crystal & symmetry & system & theory & remark & result \\
\hline
Ta3TiRh4Cu16 & P-43m & at 6 GPa & PBEsol & - & density of electronic states g(E) within roughly 0.4 eV on either side of the Fermi level 0.468 states/eV per atom \\
Ca$_3$Cr$_2$O$_7$ & I4/mmm, no. 139 & - & TASK & not the ground state & density of electronic states g(E) within roughly 0.4 eV on either side of the Fermi level 0.386 states/eV per atom; electron spin polarization in an energy window around E$_F$ 100 %; maximum spin magnetic moment on a single atom 2.115 μ_B \\
Ti$_4$Ir$_2$Si$_3$Ge & Imma, no. 74 & - & r2SCAN & - & density of electronic states g(E) within roughly 0.4 eV on either side of the Fermi level 0.487 states/eV per atom; relative energy vs. Amm2 ordering 3.835 meV/atom \\
Y$_2$Co$_6$Al$_3$B & P$\bar{6}$m2, no. 187 & -3% uniaxial deformation along [0001] & PBEsol & - & density of electronic states g(E) within roughly 0.4 eV on either side of the Fermi level 0.958 states/eV per atom; maximum spin magnetic moment on a single atom 0.000 μ_B; uniaxial stress σ (positive in tension) -4.265 GPa \\
Mn$_4$Co$_8$ZnIn$_3$ & Pm$\bar{3}$m, no. 221 & (110) biaxial strain, ε = +1% & vdW-DF2 & - & density of electronic states g(E) within roughly 0.4 eV on either side of the Fermi level 0.954 states/eV per atom; electron spin polarization in an energy window around E$_F$ 32.08 %; maximum spin magnetic moment on a single atom 3.032 μ_B \\
Zr2PtNiSi4 & Cmc21 & +1.5% biaxial strain in the (001) plane & r2SCAN & - & density of electronic states g(E) within roughly 0.4 eV on either side of the Fermi level 0.468 states/eV per atom; strain-induced change in total energy 4.900 meV/atom; average in-plane stress (tensile positive) 3.294 GPa \\
InAu$_2$Al$_2$P$_5$ & C222$_1$, no. 20 & - & PBEsol & - & density of electronic states g(E) within roughly 0.4 eV on either side of the Fermi level 0.394 states/eV per atom \\
Sc$_6$Ni$_2$Ga$_3$Sn & I4mm, no. 107 & - & r2SCAN & - & density of electronic states g(E) within roughly 0.4 eV on either side of the Fermi level 0.622 states/eV per atom \\
PbSnCuSe$_3$ & P2$_1$/m, no. 11 & lattice fixed to that of BaSnCuSe$_3$ & PBEsol & - & density of electronic states g(E) within roughly 0.4 eV on either side of the Fermi level 0.440 states/eV per atom \\
CoGe4 & P3121 & on the lattice of RuGe4 & r2SCAN & - & density of electronic states g(E) within roughly 0.4 eV on either side of the Fermi level 0.252 states/eV per atom; arithmetic mean of the Voigt and Reuss shear moduli 52.49 GPa; Hill Young's modulus E$_H$ 124.9 GPa; C11 140.5 GPa; C12 41.03 GPa; C13 20.03 GPa \\
güggenite (MgCu$_2$O$_3$) & - & +1% [100] uniaxial strain, lateral dimensions fixed & r2SCAN & doubtful: the average over energy may be far from the value at the Fermi level itself, and can even change the other way & density of electronic states g(E) within roughly 0.4 eV on either side of the Fermi level 0.353 states/eV per atom \\
Mg$_5$Ir$_6$Al & Immm, no. 71 & - & r2SCAN+SOC & - & density of electronic states g(E) within roughly 0.4 eV on either side of the Fermi level 0.650 states/eV per atom \\
VPt4SSe9 & P3m1 & - & r2SCAN+rVV10 & - & density of electronic states g(E) within roughly 0.4 eV on either side of the Fermi level 0.288 states/eV per atom; electron spin polarization in an energy window around E$_F$ 55.65 %; maximum spin magnetic moment on a single atom 1.697 μ_B \\
ordered Sn$_{0.5}$Ge$_{0.5}$C$_2$ & P3m1, no. 156 & - & r2SCAN & - & density of electronic states g(E) within roughly 0.4 eV on either side of the Fermi level 0.215 states/eV per atom \\
La3Ni2N6 & I4/mmm & - & LDA & not the ground state; doubtful & density of electronic states g(E) within roughly 0.4 eV on either side of the Fermi level 0.936 states/eV per atom \\
Mn$_4$P$_3$ & C2/m, no. 12 & - & HSE06 & - & density of electronic states g(E) within roughly 0.4 eV on either side of the Fermi level 0.316 states/eV per atom; electron spin polarization in an energy window around E$_F$ -20.95 %; maximum spin magnetic moment on a single atom 3.262 μ_B \\
Nb$_2$Sn$_3$S$_2$Se$_8$ & P3m1, no. 156 & - & HSE06 & - & density of electronic states g(E) within roughly 0.4 eV on either side of the Fermi level 0.232 states/eV per atom \\
B$_4$Al$_3$Sb$_4$As$_3$ & Imm2, no. 44 & - & HSE06 & - & density of electronic states g(E) within roughly 0.4 eV on either side of the Fermi level 0.043 states/eV per atom \\
PtTeSe & P-3m1 & - & HSE06 & - & density of electronic states g(E) within roughly 0.4 eV on either side of the Fermi level 0.243 states/eV per atom \\
Heusler TiCu$_2$Al & - & - & r2SCAN & - & density of electronic states g(E) within roughly 0.4 eV on either side of the Fermi level 0.426 states/eV per atom \\
HfMo$_3$Se$_2$Te$_6$ & P3m1, no. 156 & +1.2% uniaxial deformation along [0001] & v2-sregTM & doubtful: the run may have ended in a false, metastable or unconverged electronic or spin state & density of electronic states g(E) within roughly 0.4 eV on either side of the Fermi level 0.253 states/eV per atom \\
V$_2$SnO$_6$ & P$\bar{3}$1m, no. 162 & without spin polarization & PBEsol & - & density of electronic states g(E) within roughly 0.4 eV on either side of the Fermi level 0.654 states/eV per atom; energy relative to the ferromagnetically initialized configuration 31.19 meV per V atom \\
LaFe$_2$Si$_2$N & Cmmm, no. 65 & - & r2SCAN & not the ground state & density of electronic states g(E) within roughly 0.4 eV on either side of the Fermi level 0.604 states/eV per atom; maximum spin magnetic moment on a single atom 2.143 μ_B \\
NbPtS$_2$TeSe & P1, no. 1 & P1 site ordering, fraction of unlike pairs = 80% & rev-vdW-DF2 & - & density of electronic states g(E) within roughly 0.4 eV on either side of the Fermi level 0.509 states/eV per atom \\